First-principles data

r2SCAN predicts that a (100)-oriented O4TiV surface [P-42_1m] (4.6-Å-thick slab) has a density of states N(E) averaged over approximately EF ± 0.2 eV of 0.249 states/eV per atom, a DOS spin polarization near EF of 100 % and a maximum spin magnetic moment on a single atom of 0.713 μB.
PBE gives LiAg2Cd [Fm-3m] a density of states N(E) averaged over approximately EF ± 0.2 eV of 0.311 states/eV per atom and an average Fermi velocity of 11.55 10⁵ m/s.
PBE predicts that the (100) surface of SrRu2As2 [I4/mmm] (6.2 Å film) has a density of states N(E) averaged over approximately EF ± 0.2 eV of 0.587 states/eV per atom.
PBEsol predicts that Co3Nb [P6_3/mmc] has a density of states N(E) averaged over approximately EF ± 0.2 eV of 1.034 states/eV per atom.